Simulation summary

crystal; symmetry; case; functional; remark; result
freestanding ZrO2 membrane with (111) faces and 5 cation layers, derived from the monoclinic P21/c polymorph; -; surface loading of 3 HCl for every 49 Å² of each face; LDA on r²SCAN+rVV10 geometries; not checked against measurements; "surface energy (mean of both faces, relative to the crystal and free HCl at 0 K) -0.20 J/m2; energy relative to the bulk monoclinic (P21/c) phase and free HCl at 0 K -61.4 meV per cation"
hexagonal Ti3SiC2; P6_3/mmc, #194; bound O–vacancy pair, with the vacancy on the Si site,, O at a site neighboring 3 Ti; RPBE on rescaled r²SCAN geometries; "not checked against measurements; the lowest interstitial has a host atom off its site, which may take a high barrier to reach"; "binding energy of interstitial O to the vacancy (positive if they attract, without zero-point energy) 1.23 eV; binding energy of interstitial O to the vacancy (positive if they attract, with zero-point energy from r2SCAN) 1.23 eV"
Pca2₁ Hf0.5Zr0.5O2 with Sr on 6.25% and W on 6.25% of the cation sites; -; stress-free, one Hf14Zr14Sr2W2O64 SQS, monodomain, 1 = long axis, 3 = polarization direction with fluorite as the nonpolar reference; r²SCAN+rVV10; not checked against measurements; "elastic constant C44 83 GPa; elastic constant C55 79 GPa; elastic constant C66 115 GPa"
reaction MoCp2Cl2* → MoCpCl2* + (Cp)* on Mo(110) precovered with 11.4 H per nm²; -; A = 1.75 nm²; rev-vdW-DF2; "this method missed its lab check on clean surfaces' barriers; an adsorbed state may be short-lived; DFT didn't follow the whole path"; activation barrier from the adsorbed reactant 1.31 eV